First-principles data

orthorhombic As₂BIn₃Sb₂ (space group Cmm2) by r2SCAN -> lattice constant a 8.434 Å, lattice constant b 8.574 Å, lattice constant c 6.008 Å, density 5.722 g/cm³, mean distance to the nearest neighbour 2.412 Å, mean distance from In to its 4 nearest neighbours 2.735 Å